First-principles data

| formula | symmetry | theory | formation energy referenced to the Fm3̄m phases of AuAl₂ and PtAl₂ [meV per atom] |
|---|---|---|---|
| Pt3AuAl8 | Pm-3m | RPA@r²SCAN | -10.97 |